Simulation summary

crystal & space group & case & functional & remark & result \\
\hline
Mg-doped polar orthorhombic Hf$_{0.5}$Zr$_{0.5}$O$_{2}$ (Pca2₁) with Mg on 3.12% of cation sites and charge-compensating vacancies on 1.56% of O sites & - & Zr$_{16}$Hf$_{15}$MgO$_{63}$ SQS supercell, one configuration, matched to the polar phase's (111) plane at +3% biaxial strain, own lowest-energy orientation & HSE06 on r2SCAN+rVV10 geometries & not checked against measurements & calculated energy band gap (counting any defect levels) 5.27 eV \\
N-doped amorphous Ga-Zn-O (one N_O, Ga:Zn = 5:1) & - & q = 0, d(N–Ga) = 1.83, 1.91, 1.92 Å & r2SCAN meta-GGA & a learned potential made the glass & net atomic charge of that N from Bader analysis -1.16 e \\
scission of a ring bond in cyclo[C(C)CCHCHCH]*, yielding CCHCHCHCC*, on Rh(111) & - & - & optB88-vdW//rev-vdW-DF2 & not checked against measurements & ΔE$_{r}$ (each adsorbed species calculated separately) -0.47 eV \\
reaction IrOBr$_{4}$(g) + e⁻ → IrBr$_{4}$⁻(g) + O(g) & - & - & PBE0-D3(BJ)//ωB97X-D3(BJ) & not checked against measurements & thermochemical threshold E$_{th}$(0 K) -1.23 eV \\
acetylacetone (enol) adsorbed on bare monoclinic HfO2(-111) & - & adsorbed without dissociation, 0.76/nm² & RPA@PBEsol//r2SCAN+rVV10 & not checked against measurements; at best metastable, as a reacted form is lower in r2SCAN+rVV10 & electronic adsorption energy ΔE$_{ads}$, exothermic negative -2.04 eV \\
amorphous InGaZnO4 of low density (5.53 g/cm³) & - & O atom (bonded to 1 In and 2 Ga; 3.05 Å from the defect) at interstitial H (charge -1; as H on metal; nearest metals Ga at 1.6 Å, Zn at 1.7 Å, Ga at 3.1 Å, Ga at 3.1 Å and Ga at 3.1 Å) & r2SCAN meta-GGA & not checked against measurements; a learned potential made the glass; usually not the lowest form at this charge; without the cell's charged background, about 0.2 eV higher per unit of positive charge; with the core hole its sign may differ & O 1s BE shift (initial state only) vs. mean O BE of the defect-free film -0.03 eV; O 1s binding energy shift in the initial-state approximation, relative to the same atom without the defect -0.04 eV \\
NH$_{3}$(ads) → NH$_{2}$(ads) + H(ads) on Mo(110) at a C$_{6}$H$_{6}$ precoverage of 1.1 nm⁻² & - & slab cell with a surface area of 1.75 nm² & harmonic transition-state theory on RPBE//rev-vdW-DF2 & any barrier to entering the layer is left out & common logarithm of the reaction probability per surface collision from the gas phase at 300 °C, layer blocking not included -5.7 \\
wurtzite GaN with Zn on 2.08% of the cation sites and O on 2.08% of the anion sites & - & stress-free, one quasi-random Ga47ZnN47O cell, uniform polarization reversal through the layered hexagonal structure & r2SCAN meta-GGA & the same calculation in r2SCAN+rVV10 missed its lab check; real films switch at far lower fields & intrinsic E$_{c}$ from the steepest slope of the path (forward) 38.4 MV/cm; intrinsic coercive field from the maximum slope of the switching path, backward 38.4 MV/cm \\
reaction Ru(C6H6)(chd)* + O* → Ru(cyclo[CCHCHCHCHCH])(chd)* + OH* on Ru(10-15) & - & chd: 1,3-cyclohexadiene & rev-vdW-DF2 & this method missed its lab check & activation energy relative to the separately adsorbed reactants 1.24 eV \\
wurtzite AlN with 8.33% Gd on the cation sublattice & - & film orientation (0001), 0% biaxial strain, Al$_{44}$Gd$_{4}$N$_{48}$ simulation cell, one quasi-random structure & r2SCAN+rVV10 & not checked against measurements & κ$_{⊥}$ (static, perpendicular to c, fixed strain) 8.57; ε$_{33}$^S (static) 10.30 \\
reaction Sc(CH3NC(CH3)NCH2)Cp2* → ScCp2* + CH3NC(CH3)NCH2* on Al/Sc-terminated Al3Sc(111) & - & - & rev-vdW-DF2 & this method missed its lab check; the barrier may be far too high, as the path may not begin at the reactant's lowest pose & energy barrier for the surface reaction from the adsorbed initial state 0.44 eV \\
SiCl$_{2}$ on MnP-type RhSi(011), Si-terminated, in the b < a < c axis setting & - & - & optB88-vdW//rev-vdW-DF2 & the same calculation in rev-vdW-DF2 missed its lab check & adsorbate binding energy (negative = attractive) -2.66 eV; formation energy w.r.t. HCl(g) + SiH$_{4}$(g) + H$_{2}$(g) -2.91 eV \\
quartz (SiO$_{2}$) & #154 & As-H pair (As$_{Si}$–H$_{i}$), total spin moment of 0 μB in the +2 charge state and 1 μB in the +1 charge state & r2SCAN meta-GGA & it has rearranged away from the named sites; one charge is never the lowest (negative U); the pair isn't bound at some charges; such energies were too low in their lab check & classical (Franck-Condon) emission energy for radiative electron capture at charge +2 1.75 eV; vertical photoionization energy for hole emission from charge state +2 4.86 eV \\
Be interstitial in a-Al$_{2}$O$_{3}$ & - & q = +2, E$_{F}$ = E$_{g}$/2 above the VBM, average of the lowest-energy sites of all cells & PBEsol on r2SCAN geometries & not checked against measurements; a learned potential made the glass; the glass settled further in some cells & dissolution energy relative to bulk Be -1.99 eV; solution energy relative to an isolated Be atom -5.98 eV \\
H-terminated Si(100)-(2×1) (one H per dimer atom) & - & ordered monolayer of the alkyne C12H5F17 (Si-H* + R-C≡CH → Si-CH=CHR*, R = 1H,1H,2H,2H-perfluorodecyl) & BEEF-vdW on rev-vdW-DF2 geometries & this kind of calculation missed its lab check & packing density with the lower energy per molecule (2.26 vs. 3.38) 2.26 molecules/nm² \\
Ti & #194 & interstitial N atom (N$_{i}$), most favorable position, N 6-fold coordinated by Ti & r2SCAN meta-GGA & - & N vibrational energy ħω (lowest of three modes, frozen host lattice) 67 meV; N LVM energy (middle of 3 modes, fixed host) 67 meV; vibrational quantum hν of N in a rigid host (stiffest of three modes) 68 meV \\
gaseous Si(CH2tBu)Cl3 & - & name: trichloro(neopentyl)silane & binary-encounter-Bethe (BEB) theory on Hartree-Fock orbitals with an ωB97M-V threshold & not checked against measurements & k$_{ion}$ (Maxwellian electrons, k$_{BT}$ = 2 eV) 2.7e-16 m³/s; k$_{ion}$ (Maxwellian electrons, k$_{BT}$ = 3 eV) 3e-15 m³/s; k$_{ion}$ (Maxwellian electrons, k$_{BT}$ = 5 eV) 2.5e-14 m³/s; k$_{ion}$ (Maxwellian electrons, k$_{BT}$ = 10 eV) 1.5e-13 m³/s \\
Ta(NH$_{2}$)F$_{3}$* isomerization to Ta(HF)(NH)F$_{2}$* on ε-TaN(10$\bar{1}$1) (N termination) & - & - & r2SCAN+rVV10//rev-vdW-DF2 & this method puts whole depositions too far uphill & ΔE$_{r}$ (each adsorbed species calculated separately) 1.52 eV \\
ordered Hf$_{0.5}$Zr$_{0.5}$O$_{2}$ & #7 & interstitial Ta atom (Ta$_{i}$), ordered alloy, at the energy minimum of the migration path & DFT (PBEsol) & a rival form or path lies close; not checked against measurements & relaxation volume of the defect with charge +2, electron chemical potential at the VBM 17.7 Å3; charge-state +2 relaxation volume, Fermi level pinned to the conduction band edge 22.2 Å3 \\
bare (0001)-oriented cobalt surface & - & C atom (in C4H10Al; bonded to 2 H, C and Al; C-C 1.53 Å, C-Al 1.98 Å) of reacted AlEt3 (split into C4H10Al (on Co) and C2H5 (on Co)), θ = 1.19 nm⁻² & r2SCAN ΔSCF on r2SCAN+rVV10 geometries & its lab check passed, but had no case like this; other products may be lower; the hole is probably overscreened in this small cell & Fermi-referenced C 1s XPS binding energy calibrated to a single measured peak 283.51 eV \\
gas-phase dissociative attachment (e + SiH$_{2}$(NCO) → NCO + SiH$_{2}$⁻) & - & - & B2GP-PLYP-D3(BJ)//ωB97X-D3(BJ) & not checked against measurements & thermochemical threshold E$_{th}$(0 K) 3.15 eV \\
gas-phase dissociative electron attachment e⁻ + InMe3(CO) → InMe2(CO) + CH3⁻ & - & - & r2SCAN-D4//ωB97X-D3(BJ) & not checked against measurements & thermochemical threshold E$_{th}$(0 K) 2.58 eV \\
β-Si3N4 & P63/m & O on N's site next to P on Si's site, charge -1, spin 1/2, on the N site with 3 Si at a mean 1.73 Å, about C1 symmetry, nucleus: N with 2 Si at 1.64 to 1.65 Å, 2.45 Å from the atom with the most spin & HSE06 hybrid DFT & this charge is never the stable one & site-projected net spin of p character (PAW sphere) 0.059 electrons \\
amorphous Al2O3 with 7.2 OH per nm² & - & surface Al atom (bonded to 4 O, and to N of the adsorbate; 1.7 Å below the adsorbate-free surface's top heavy atom) beside intact adsorbed trimethyl(pyrrolidino)silane, coverage 0.90 per nm² & PBEsol ΔSCF on r2SCAN+rVV10 geometries & its lab check passed, but had no case like this; one small patch, and a learned potential made the glass; the surface is metastable, as it has a lower form; its calibration, in a metal, may not carry over; a bond of the surface opens & BE(Al 2p3/2) relative to E$_{vac}$ of the surface prior to adsorption (single-line experimental calibration) 79.66 eV \\
the reaction Co(CO)3(NO)* → Co(CO)3* + NO* on Al/Co-terminated CoAl(110) & - & - & r2SCAN+rVV10//rev-vdW-DF2 & this method puts whole depositions too far uphill; the slab's lower magnetic state isn't used & ΔE$_{r}$ (each adsorbed species calculated separately) -0.86 eV \\
AlP & #216 & Sb substituting for P at an intrinsic stacking fault (ISF) on (111), charge state 0 & HSE06 on r2SCAN geometries (VASP) & not checked against measurements & segregation energy at the site closest to the fault plane (negative = bound) -0.018 eV \\
unimolecular gas-phase decomposition of Zn(SiH$_{3}$) to Zn + SiH$_{3}$ & - & - & r2SCAN-D4//ωB97X-D3(BJ) & not checked against measurements & bond dissociation energy D_0 0.69 eV \\
gaseous SeCl(NCO) & - & name: chloro(isocyanato)selenium & ωB97X-D3(BJ) & - & ZPE 0.396 eV; lowest harmonic frequency 23 cm^-1; highest normal-mode frequency (harmonic) 2344 cm^-1 \\
CH$_{3}$* dissociation to CH$_{2}$* + H* on Ni-terminated δ-Ni$_{2}$Si(100) (cell axes ordered b < a < c) & - & - & rev-vdW-DF2 & this method missed its lab check; the saddle has no imaginary mode on a rigid slab & energy barrier for the surface reaction from the adsorbed initial state 0.73 eV \\
NH$_{4}$⁺-assisted cleavage by F⁻ of the Si–O bond in a Si(OH)$_{3}$-OSi(OH)$_{3}$ cluster representing SiO$_{2}$ in water & - & 3 extra explicit H2O, [preassociated etchant] = 1 M, associative mechanism & LC-ωPBE-D3(BJ)/SMD//B3LYP-D4 & this method missed its lab check; the change with temperature is unreliable & lg(k/s⁻¹) per bond from Eyring theory at 80 °C and c(preassociated etchant) = 1 mol/L 2.9 \\
4H-SiC:B (P63mc, [B] = 1.0×10²¹ cm⁻³, 2.08% of Si sites) & - & neutral dopant in a periodic supercell, hexagonal site with 4 C neighbors, undoped r2SCAN lattice parameters, 3m site symmetry, without SOC & LAK on r2SCAN geometries & not checked against measurements; another form is close in energy, and other methods may prefer it & change in VBM energy due to doping, with the host atom cores as reference 0.117 eV; retained spectral weight at the valence band maximum (VBM) 96 %; fraction of the valence band edge state on boron 1.2 %; ΔE$_{CBM}$ (doped minus undoped, host cores aligned) 0.087 eV; Bloch spectral weight of the CB edge 99 %; B character of the CBM 0.1 % \\
the gas-phase reaction PH3 + HF → PH2F + H2 & - & - & r2SCAN-D4//PBE0-D3(BJ) & - & reaction enthalpy ΔH$_{r}$ at T = 298 K 10.5 kJ/mol \\